compound  symmetry  case  theory  remark  result
the Al adatom on Al/Ti-terminated D022 Al3Ti(112)  -  ideal cut  PBEsol  not checked against measurements; this ideal face wouldn't be stable in equilibrium  effective formation energy (against the bulk, stoichiometric crystal at 300 °C) 0.62 eV
ruthenium monosilicide  No. 221  vacancy on the silicon sublattice  PBEsol  the same calculation in r2SCAN missed its lab check on diffusion in compounds  effective formation energy (stoichiometric crystal at 300 °C) 0.84 eV